[r2SCAN+rVV10] NF3 adsorbed on Si(100)-(2×1), with one NH2 and one H on each dimer, and every NH2 on the same side of the row, coverage 0.85 per nm², reacted: split into N (on Si) and 3 × F (on Si), 3 F-N bonds opened (remark: not checked against measurements; other products may be lower): adsorption energy of the reacted state relative to the gas-phase molecule (negative if exothermic) = -11.21 eV
[PBE0-D3(BJ)//ωB97X-D3(BJ)] ionizing collision of an electron with a free CCl3I molecule producing CCl3 + I⁺ + 2e: thermochemical reaction threshold ΔE(0 K) = 11.87 eV
[RPBE//rev-vdW-DF2] CH3(ads) → CH2(ads) + H(ads) on the W(110) surface (remark: not checked against measurements): reaction energy relative to isolated adsorbed species, without coadsorbate interactions = -0.39 eV
[r2SCAN (VASP)] InAs [F-43m], N on As's site at the intrinsic stacking fault on (111), charge 0: QTAIM charge of N in the site adjacent to the fault plane = -1.3 e, closest nitrogen–indium contact at the position nearest the plane of the fault = 2.275 Å, distance of the N atom from its nominal position when occupying the site nearest the fault plane = 0.00 Å, nitrogen Bader net charge away from the fault (bulk-like site) = -1.3 e, shortest N–In bond length far from the fault = 2.276 Å, off-center displacement of N far from the fault = 0.00 Å
[transition-state theory on rev-vdW-DF2//r2SCAN+rVV10] bare TiN(100), reaction Zr(NMe2)4 → C8H23N4Zr* + H* (by C-H scission, on the surface's metal atoms; Zr(NMe2)4 = tetrakis(dimethylamido)zirconium) at a full inhibitor layer of bis(dimethylamino)dimethylsilane (bound by SiMe2(NMe2)2 → SiC4H12N* + C2H6N*; 1.1 per nm²), less one molecule per cell,, 1.78 nm² cell, gas at 10 Pa (remark: not checked against measurements; its electronic state is in doubt; with estimated vibrations): Arrhenius activation energy referenced to the adsorbed state at 250 °C = 1.39 eV, decadic logarithm of the rate coefficient in s⁻¹ for reaction out of the adsorbed state at 250 °C = -0.3, lg(k_rev/s⁻¹), T = 250 °C = 7.2, log10 of the reactive sticking coefficient at 250 °C = 0.0
[r2SCAN meta-GGA] InGaZnO4 (amorphous, low density, 5.24 g/cm³), Ga atom (with a share of the trapped electrons; neighbours O at 1.86, 1.88 and 1.88 Å; nearest metal In at 2.70 Å; 3.15 Å from the defect) at interstitial H (charge -1; as a hydroxyl; nearest metals In at 2.4 Å, In at 2.5 Å, Zn at 2.6 Å, Zn at 2.8 Å and Ga at 3.1 Å) (remark: such values missed their lab check; a learned potential made the glass; metals trap two of the electrons, and in HSE06 such forms are almost never as stable as charge +1; includes a lasting rearrangement of the glass): ⁷¹Ga NMR quadrupolar coupling parameter C_Q = 12.1 MHz, electric field gradient asymmetry parameter = 0.34
[rev-vdW-DF2] bare Mo(110), ordered monolayer of the phosphonic acid C11H23O3P (R-PO(OH)2 → RPO3H* + ½ H2, R = undec-10-enyl), 4.77 molecules per nm², 1 per cell (remark: this kind of calculation missed its lab check; such changes were mostly too negative): Φ_coated − Φ_uncoated = -2.38 eV
[r2SCAN+rVV10] polar orthorhombic (Pca21) HfO2 with Gd on 6.25% of the cation sites and compensating vacancies on 1.56% of the O sites, (001) film, εxx = εyy = -3%, single SQS cell (Hf30Gd2O63): average dynamical charge of Gd, Born (transverse) = 4.08 e, average dynamical charge of Hf, Born (transverse) = 5.18 e, average dynamical charge of O, Born (transverse) = -2.60 e
[r2SCAN+rVV10] a free-standing (111) film of 2 cation layers cut from polar orthorhombic (Pca21) ZrO2, polar axis c, with 4 H2O taken up on each face per 46 Å² cell (remark: not checked against measurements; some molecules are loosely bound and turn easily; sensitive to the arrangement of H; the k-mesh can miss a band edge): electron affinity χ of the positively poled surface, referenced to the bulk conduction band minimum = 1.40 eV, electron affinity χ of the negatively poled surface, referenced to the bulk conduction band minimum = 1.70 eV
[HSE06 on r2SCAN geometries] amorphous InGaZnO_x (In/Ga/Zn molar ratio 2/2/1), O atom (bonded to 3 Ga; 3.86 Å from the defect) at interstitial H (charge -1; as a hydroxyl; nearest metals Zn at 2.3 Å, Ga at 2.4 Å, Ga at 2.4 Å, In at 2.8 Å and In at 2.9 Å) (remark: such values missed their lab check; a learned potential made the glass; it may ionize in a larger cell; metals trap two of the electrons, and in HSE06 such forms are almost never as stable as charge +1): ¹⁷O quadrupole coupling constant (C_Q) = 4.31 MHz
[r2SCAN with semicore states] amorphous InGaZnO_x (In/Ga/Zn molar ratio 10/1/1), O atom (bonded to 4 In at 2.09 to 2.38 Å), melt-quench model no. 4, without defects (remark: such values missed their lab check; a learned potential made the glass): ¹⁷O quadrupole coupling constant (C_Q) = -1.39 MHz
[r2SCAN+rVV10] one Au atom on free-standing graphene with a divacancy whose 4 rim atoms are replaced by N and O in turn (remark: this method missed its lab check): binding strength at the deepest site, measured from the isolated atom (positive if bound) = 0.88 eV, penetration transition-state energy vs. free atom = 0.01 eV, energy at the most stable site relative to bulk Au = 2.94 eV, transition-state energy for passing through the sheet, relative to bulk Au = 3.82 eV, energy of the most strongly bound site measured from the adatom state on the pristine sheet = -0.37 eV, saddle-point energy for permeation through the sheet, relative to an adatom on the pristine sheet = 0.51 eV